First-principles data

r2SCAN+rVV10 gives a single nitrogen atom on the (100) face of aluminum a nearest Al neighbor distance in the transition-state geometry of the most favorable hop of 1.86 Å, a saddle-point height over the outermost atom of the clean surface, lowest-energy hopping path of -0.48 Å and an abs(μ_spin) on the adatom (Hirshfeld, easiest-hop saddle) of 0.00 μB.